| Compound | Method | Density of states within about 0.4 eV of the Fermi level [states/eV per atom] | Spin polarisation near the Fermi level [%] | Largest spin moment on one atom [μB] |
|---|---|---|---|---|
| μ-Fe6Nb7 | DFT-r2SCAN | 0.900 | 3.76 | 2.485 |